Computed values

PBE0-D3(BJ)/SMD//B3LYP-D4 predicts that the aqueous cleavage of the Si-O bond of Si(OH)2-O in the ring Si(OH)2O(Si(OH)2O) (a cluster model of strained SiO2) by HF (explicit solvation by 3 further H2O, 1 mol dm⁻³ etchant, by an associative mechanism) (remark: this method missed its lab check) has a Gibbs free energy barrier at 25 °C (largest rise from the reactants or any preceding minimum) of 25.1 kJ/mol and a decadic logarithm of the Eyring–Polanyi rate per bond in s⁻¹ at 25 °C with etchant at 1 mol dm⁻³ of 8.4. ωB97M-V/C-PCM//B3LYP-D4 predicts that the two-HF pathway for Si–N cleavage of the silicon nitride model cluster Si(NH2)3-N(SiH3)2 in water (associative mechanism, 3 additional explicit waters, preformed etchant complex at 1 mol/L) (remark: this method missed its lab check; probably overstates the barrier, as another protonated group would leave first; another path, with a much lower barrier, may be taken instead; ωB97M-V's Si-N barriers are far below those from measured etch rates) has a Gibbs free energy barrier at 25 °C (largest rise from the reactants or any preceding minimum) of 80.0 kJ/mol and a common logarithm of the transition-state theory (TST) rate per bond per second with 1 molar pre-associated etchant at 25 °C of -1.2. ωB97M-V/SMD//B3LYP-D4 predicts that the Si-N cleavage reaction in silicon nitride wet etching by aqueous HF2⁻ (model cluster SiF3-NH2) (explicit solvation by 3 further H2O, 1 mol dm⁻³ etchant, by an associative mechanism) (remark: this method missed its lab check; another path, with a much lower barrier, may be taken instead; ωB97M-V's Si-N barriers are far below those from measured etch rates) has a Gibbs free energy barrier at 25 °C (largest rise from the reactants or any preceding minimum) of 47.3 kJ/mol and a decadic logarithm of the Eyring–Polanyi rate per bond in s⁻¹ at 25 °C with etchant at 1 mol dm⁻³ of 4.5. PBE0-D3(BJ)/SMD//B3LYP-D4 gives the reaction of H3PO4 with Sn(OH)3–OSn(OH)3 (model compound for SnO2) that cleaves the Sn–O linkage in aqueous solution (1 M etchant, 3 extra explicit solvent waters, competing path to the lowest found, bond from metal to incoming group forms first) (remark: this method missed its lab check; the metal has fewer neighbors than in many solids, so may react far more easily than its film; the metal may hold too few waters; ωB97M-V's barriers on metals are below measured ones; forms with a further bridge, which can be much lower, were left out) a Gibbs free energy barrier at 25 °C (largest rise from the reactants or any preceding minimum) of 35.9 kJ/mol.